DFT results

Within DFT (r2SCAN), trigonal Ge₂Na₂O₇Pb₂ [P3̄] is found to have a theoretical density of 6.01 g/cm^3, a decomposition energy (negative if stable) of -2 meV atom⁻¹ and an energy of cohesion of 4.45 eV per atom. tetragonal intermetallic MoIrPtAl₇ [I4mm] was studied in DFT (r2SCAN), where its theoretical density equals 6.89 g/cm^3, its decomposition energy (negative if stable) equals 91 meV atom⁻¹, its energy of cohesion equals 4.97 eV per atom and its electronic density of states at the Fermi level N(EF) equals 0.33 per eV per atom. Within DFT (PBE), monoclinic TlHg₅Cl₁₁ (thallium mercury chloride) [C2/m] is found to have a theoretical density of 4.78 g/cm^3, a decomposition energy (negative if stable) of 9 meV atom⁻¹ and an energy of cohesion of 1.80 eV per atom. Within DFT (r2SCAN), hexagonal intermetallic Zr₃Ni₂CuGa₃ [P6̄2m] is found to have a theoretical density of 7.76 g/cm^3, a decomposition energy (negative if stable) of 25 meV atom⁻¹, an energy of cohesion of 4.92 eV per atom and an electronic density of states at the Fermi level N(EF) of 0.38 per eV per atom.